According to Boltzmann equation in PET-MAD, on a structure that the potential relaxed and DFT didn't, Li2B2Se5 (space group C2/c) (temperature: 300) has a share of the lattice thermal conductivity that is tunnelling between modes at 300 K by the Boltzmann equation in a learned potential of 4 %, a share of the heat-carrying phonons' scattering that is by four-phonon collisions at 300 K by the Boltzmann equation in a learned potential of 11 % and a free path beyond which half of the heat is carried at 300 K by the Boltzmann equation in a learned potential of 81.8 nm. At the r2SCAN+D4 level, chalcostibite CuSbS2 (space group Pnma) shows an energy of formation of -0.33 eV per atom. In experiments on it, the formation enthalpy is -119 kJ/mol (298 K, EMF).